r2SCAN meta-GGA run on cobalt monoaluminide (CoAl) in Pm-3m, one-dimensional strain normal to (100), laterally clamped (remark: run without spin, though a magnetic state lies lower at the highest stress; past the first instability in r2SCAN) finished: in-plane normal stress component parallel to [010] at the stress maximum (positive if tensile) = 23.5 GPa, in-plane normal stress perpendicular to [010] at maximum stress (tension positive) = 23.5 GPa, shortest interatomic distance d(Co–Co) at the highest stress for pairs that were neighbours before straining = 2.82 Å, length of the longest original Co–Co bond at the stress maximum = 4.43 Å, shortest interatomic distance d(Al–Al) at the highest stress for pairs that were neighbours before straining = 2.82 Å, length of the longest original Al–Al bond at the stress maximum = 4.43 Å